Calculated properties

HgIF (P2₁/m, #11) | HSE06+D3 | calculated electronic band gap: 1.76 eV
Ca₅Ge₃O₁₁ (C2/m, #12) | HSE | calculated electronic band gap: 5.19 eV
ZnBe₃Se₃S (Pmn2₁, #31) | r2SCAN+rVV10 | calculated electronic band gap: 3.36 eV
ZnGeO₃ (C2/c, #15) | HSEsol | calculated electronic band gap: 3.92 eV
defect chalcopyrite HgGa₂S₄ | DD-RSH-CAM with spin-orbit coupling | calculated electronic band gap: 3.15 eV [observed: band gap 2.84 eV (defect chalcopyrite, 298 K)]
Sr₁₅Co₂Sc₂Ti₆O₃₅ (P1, #1) | HSE | calculated electronic band gap: 1.15 eV
Ga3Sb2P (Cc) | r2SCAN+rVV10 | calculated electronic band gap: 0.94 eV
BaLa₂Te₄ (I4̄2d, #122) | r2SCAN+rVV10 | calculated electronic band gap: 1.60 eV
Ag₂Al₂Se₃S (C2, #5) | HSE | calculated electronic band gap: 2.49 eV
TiAl₄C₄ (P3̄m1, #164) | HSE | calculated electronic band gap: 0.00 eV
Li₄SrCa₃Al₄N₈ (P1, #1) | DD-r2SCANH with spin-orbit coupling | calculated electronic band gap: 4.55 eV
BaPd₇ClF₁₅ (R3, #146) | r2SCAN0 | calculated electronic band gap: 3.88 eV